Simulation summary

ωB97M-V/SMD//B3LYP-D4 run on first transition state (TS1) for HF2⁻ attack on Ti(OH)3-OTi(OH)3 (a cluster representing TiO2) leading to Ti–O bond rupture in water, 4 further explicit waters, etchant at 1 mol/L, a path on which the metal first binds the new group; at this point: Ti-F forms finished: Ti-O Wiberg bond order (bond to the leaving group) = 0.94, intrinsic atomic orbital charge on the central Ti = 1.50 e, intrinsic atomic orbital charge on the leaving O = -0.74 e, Ti-F Wiberg bond order (forming bond) = 0.08
ωB97M-V/SMD//B3LYP-D4 run on second TS in the Ti-O bond-breaking reaction of the TiO2 model cluster Ti(OH)3-OTi(OH)3 with HF2⁻(aq), 1 further explicit water, etchant at 1 mol/L, a path on which the metal first binds the new group; at this point: Ti-F forms finished: Ti-O Wiberg bond order (bond to the leaving group) = 0.67, intrinsic atomic orbital charge on the central Ti = 1.42 e, intrinsic atomic orbital charge on the leaving O = -0.76 e, Ti-F Wiberg bond order (forming bond) = 0.14